Simulation summary

Compound  Symmetry  Theory  Remark  Highest zone-center phonon [cm-1]
PbCdSSe  R3m  PET-OMAD-S (machine-learned potential)  without LO-TO splitting  207
RhNiCuAl  P4mm  MACE-MPA-0 (machine-learned potential)  doubtful: it relaxed to a cell whose proportions differ from the given one's by over 8%; without LO-TO splitting  276